Formula; Space group; Method; CIELAB lightness L*; CIE 1976 a* coordinate; b* coordinate in CIELAB colour space; C* (CIELAB color)
monoclinic Sc4Sb2TeSe; No. 10; r2SCAN; 65; 0.00; -2; 2
LaIr2SnAs; P4/nmm; r2SCAN; 71; 3; -1; 3
CaYSn6; P4/mmm; r2SCAN; 91; 0.00; 4; 4
MgAu5Te; P4/mmm; r2SCAN; 82; 0.00; 3; 3
rhombohedral ScHf3Te8; No. 166; r2SCAN+rVV10; 71; 1; 23; 23
monoclinic PdRh2Te4; No. 12; r2SCAN; 79; 3; 8; 8
cubic Ba2ZnRuO6; No. 225; r2SCAN; 58; 12; 1; 12
orthorhombic TiNb2Sb; No. 40; r2SCAN; 80; -1; 2; 3
hexagonal CaYPd4Ga2; No. 187; r2SCAN; 76; 9; 9; 13
tetragonal Ca2Zn4Ge3Si; No. 115; r2SCAN; 75; 0.00; -7; 7
tetragonal ScPd4CuGa2; No. 123; r2SCAN; 74; -2; -1; 2
hexagonal SrPd6As4; No. 187; r2SCAN; 75; 5; 8; 9
TiTaB2; Amm2; r2SCAN; 75; 0.00; 6; 6
rhombohedral Zr2Pd3Au3; No. 155; r2SCAN; 79; -4; 11; 11
La2Cu7Ga3; P2/m; r2SCAN; 79; 2; 4; 4
Ba2Au4In3Ga; P-4m2; r2SCAN; 86; 1; 4; 4
bcc Sn; -; r2SCAN; 95; -1; -2; 2
CaPt7Bi2P2; I4/mmm; r2SCAN; 82; -1; 1; 1
La2CuAu; Amm2; r2SCAN; 81; 1; 18; 18
orthorhombic LaY2Sb3; No. 71; r2SCAN+rVV10; 68; 0.00; 1; 1
monoclinic Au(SeH)Se; No. 12; r2SCAN+rVV10; 71; 3; 6; 6
cubic Ru2ZnSn; No. 225; r2SCAN; 72; -8; -1; 8
Heusler YAg2In; -; r2SCAN; 81; -2; 8; 9
NiRh4Pt4; I4/mmm; r2SCAN; 90; 0.00; 3; 3
cubic BaMg5; No. 216; r2SCAN; 91; 1; 2; 2
trigonal YAu2ZnGa2; No. 164; r2SCAN; 78; 3; 7; 8
triclinic CoIrSe6; No. 2; r2SCAN; 74; 0.00; -1; 1
tetragonal Hf4In5Al; No. 83; r2SCAN; 76; 1; -1; 2
orthorhombic Co2P; No. 62; r2SCAN; 77; -1; 1; 1
tetragonal Ca2Au5Ge2; No. 123; r2SCAN; 80; 1; -4; 4
monoclinic TiTaC; No. 12; r2SCAN; 73; 1; 1; 2
monoclinic Ti4W2Si3C3; No. 15; r2SCAN; 74; 2; 4; 4